Computed values

According to r2SCAN with the RPA's correction, the neutral O vacancy (V(O)) in Hf₃GeO₈ (I-42m) has a formation energy of a neutral vacancy of the highest-electronegativity element, including the random phase approximation correction of 4.54 eV. According to r2SCAN with the RPA's correction, the neutral Si vacancy (V(Si)) in B20 cobalt monosilicide has a formation energy of a neutral vacancy of the highest-electronegativity element, including the random phase approximation correction of 1.85 eV. At the r2SCAN with the RPA's correction level, a neutral N vacancy in MgZr3CN3 (Pm-3m) shows a formation energy of a neutral vacancy of the highest-electronegativity element, including the random phase approximation correction of 3.54 eV. According to r2SCAN with the RPA's correction, the neutral C vacancy (V(C)) in HfTi₂Mo₃C₆ (P6₃/mcm) has a formation energy of a neutral vacancy of the highest-electronegativity element, including the random phase approximation correction of 1.37 eV.